When cubic ordered NbRhSb₀.₂₅As₀.₇₅ (space group P-43m, no. 215) is calculated with DFT-HSE06, the theoretical VBM–CBM gap is 0.00 eV.
We ran AM05+U on rhombohedral CdPbS₂ (space group R3m, no. 160) (lattice parameters set to CdHgS₂ values) and found that its theoretical VBM–CBM gap is 0.87 eV.
We ran LAK on tetragonal Cu₂PtNiAl₂ (space group P4mm, no. 99) (remark: doubtful: it includes the strain energy of another functional's geometry) and found that its formation energy per atom is -0.28 eV atom⁻¹.
We ran PBE0 on rhombohedral ordered PbS₀.₂₅Se₀.₅Te₀.₂₅ (space group R3m, no. 160) (external pressure of 6 GPa) and found that its cell volume per atom is 27.1 Å³/atom.
We ran optPBE-vdW on tetragonal NaMg₂GaO₄ (space group I-42m, no. 121) and found that its conduction-band effective mass is 0.35 mₑ.
When AuGeSiP3 (space group Cm) is calculated with DFT-PBEsol, the lowest optical phonon frequency at Γ (imaginary shown as negative) is 34.30 cm^-1.
When monoclinic Na₂YBiTe₃Se (space group Pm, no. 6) ((010)-plane biaxial strain: -2%) is calculated with DFT-r2SCAN, the theoretical minimum direct band gap is 1.984 eV.
When monoclinic Ca₂N₂H (space group C2/c, no. 15) is calculated with DFT-HSE06, the formation energy per atom is -0.53 eV atom⁻¹.